Computed values

osbornite (TiN), +1.5% biaxial strain parallel to (001), zero out-of-plane strain / r²SCAN / bulk resistivity at room temperature 20 μΩ·cm [lab value: unstrained TiN (face-centred cubic, Fm-3m): resistivity = 21.7 μΩ cm]
Ba-Pt-Cu compound BaPt2Cu4 (space group I4/mmm, no. 139) / GGA-PBEsol / bulk resistivity at room temperature 22 μΩ·cm